First-principles data

Within TPSS, K4ZnP2 (C2221) (+4.5% biaxial strain in the (001) plane) is found to have a CBM effective mass of 0.26 m₀.